Calculated properties

crystal	space group	case	functional	remark	result
atomic F adsorbed on Al-terminated D023-ZrAl3(110)	-	-	r2SCAN+rVV10//rev-vdW-DF2	the same calculation in rev-vdW-DF2 missed its lab check	ΔE_ads (negative for stable adsorption) -5.68 eV; E_f (vs. HF(g), H2(g)) -2.01 eV
anatase (TiO2)	-	Cr atom occupying a Ti lattice site (Cr_{Ti}), charge +1, spin 1/2, about Cs symmetry, nucleus: Cr with 6 O at 1.63 to 2.07 Å, part of the defect and with the most spin	PBEsol on HSE06 geometries	not checked against measurements	⁵³Cr quadrupole coupling constant -7.79 MHz
Si-Si bond of the silicon cluster model SiH3-SiH3 undergoing oxidation by Cl2 in aqueous solution	-	3 additional explicit water molecules, 1 M etchant, single-step oxidation	DLPNO-CCSD(T)/CBS//B3LYP-D4 plus ωB97M-V/SMD solvation	this method missed its lab check	largest free energy barrier at 25 °C measured from the reactants or any preceding minimum 101.4 kJ mol⁻¹; log10(k_Eyring/s⁻¹) per bond at 25 °C with 1 mol/L etchant -5.0
diamond cubic Si	Fd-3m	Se on Si's site next to interstitial H, charge 0, spin 1/2, about C3v symmetry, nucleus: Si with 1 H at 1.53 Å and 3 Si at 2.33 Å, 4.59 Å from the atom with the most spin	DFT-HSE06	the cell is far too small for this state; the isotropic part lacks core polarization	²⁹Si a_iso -32.3 MHz; A_dip(²⁹Si) (A∥ = A_iso + 2A_dip) -0.03 MHz
Si0.5Ge0.5 biaxially strained to match the underlying Si(001) substrate	-	Si atom (bonded to 2 Si at 2.35 to 2.59 Å and 2 Ge at 2.38 to 2.49 Å; 2.1 Å from the defect's centre; 3.5 Å into the Si0.5Ge0.5 from the interface) at a Ge vacancy (charge -2; 2.1 Å into the Si0.5Ge0.5 from the interface) in a stack	r2SCAN ΔSCF on HSE06 geometries	atoms' shifts narrowly missed their lab check; one small model of the interface; the frozen core made Si's shifts 12% too large in test molecules	Si 2p core-level shift (CLS) from the mean binding energy inside the Si0.5Ge0.5 in the absence of the defect -0.66 eV
β-Si3N4(0001) with 6.0 NH2 and 6.0 NH per nm²	-	band of the N-H stretch of hydrogen-bonded NH2 bonded to Hf and Si (one mode per cell) at the reacting site before the step N-HfCl(NH2)2* + NH3 → N-Hf(NH2)3* + HCl (earlier: HfCl4 binds at N-H and loses Cl as HCl, then NH3 replaces the grafted group's Cl with NH2, releasing HCl (twice)), 1.5 nm² cell	rev-vdW-DF2	-	average interatomic distance in the bonds that stretch 1.048 Å
lone Ni adatom on 1.5% biaxially compressed Mo(110)	-	-	r2SCAN+rVV10	-	shortest interatomic distance to Mo at the top of the lowest hopping barrier 2.33 Å; height above the topmost atom of the clean surface at the saddle point of the lowest-barrier hop 1.84 Å; QTAIM (Bader) charge at the saddle point of the lowest-barrier hop -0.34 e; size of the adatom's Hirshfeld spin moment at the activated state of the easiest hop 0.00 μB
amorphous In-Ga-Zn-O (In:Ga:Zn = 5:1:3)	-	In atom (bonded to 5 O; 3.03 Å from the defect) at an O vacancy holding two H (charge 0; as two H on metals; the missing O was bonded to 2 In and 2 Zn; nearest metals In at 2.1 Å, Zn at 2.3 Å, In at 2.4 Å, Zn at 2.6 Å and Zn at 3.7 Å)	HSE06 on r2SCAN geometries	such values missed their lab check, which had only other elements; a learned potential made the glass	indium-115 quadrupolar coupling C_Q 264 MHz
S vacancy near the interface of amorphous SiO2 on monolayer MoS2	-	1.5 Å from interface 1 on the monolayer MoS2 side, 3-fold Mo-coordinated site	TASK	one site in one model; shallow levels aren't counted; a broken-symmetry spin state	ground-state charge for an electron chemical potential at the VBM of monolayer MoS2 0.00 e; stable charge state with the Fermi level at the conduction band minimum of monolayer MoS2 -1 e
ordered Hf0.5Zr0.5O2	Pc	W–La defect pair (W_{Hf}–La_{Zr}), polar orthorhombic phase, Hf and Zr in alternate (001) planes, charge -3, spin 1, about C1 symmetry, nucleus: O with 2 Zr at 2.00 to 2.10 Å and 1 W at 2.07 Å, 2.07 Å from the atom with the most spin	r2SCAN on HSE06 geometries	the sign means little, as η is near 1	¹⁷O quadrupolar coupling constant C_Q 1.74 MHz
hydroxylated monoclinic HfO2(001), with 7.6 bridging OH per nm², then modified (added HCl: 0.9 per nm²)	-	recoil ejection of Cl from the surface, one trajectory with 6.365 eV imparted along the outward normal to the topmost atom, Cl, held to the surface by 1 Cl-Hf bond, 1.06 nm² surface cell at 0 K	r2SCAN molecular dynamics	-	maximum restoring force F_max on Cl 1.57 eV/Å; outward normal displacement of Cl at peak force 0.76 Å; off-normal flight angle at the point of Cl escape 3 °; lateral translational energy of Cl upon detachment from the surface 0.01 eV; lattice kinetic energy as the departing Cl atom clears the slab 0.13 eV; Δr_max of the slab atoms as the ejected Cl comes clear 0.68 Å
adsorbate-free Ir(111) surface	-	ordered monolayer of the alcohol C12H26O (R-OH → RO* + ½ H2, R = dodecyl), 5.24 molecules per square nanometre, with 1 in the computational cell	r2SCAN+rVV10 on rev-vdW-DF2 geometries	not checked against measurements	work function Φ of the uncoated substrate 5.64 eV